Calculated properties

crystal  symmetry  functional  result
WC-type HfS  P-6m2  r²SCAN  elastic stiffness constant C11 252 GPa; elastic stiffness constant C12 102 GPa; elastic stiffness constant C13 109 GPa; elastic stiffness constant C33 304 GPa; elastic stiffness constant C44 146 GPa
GaSn4Se6  Cc  r²SCAN+rVV10  V/N 29.5 Å³/atom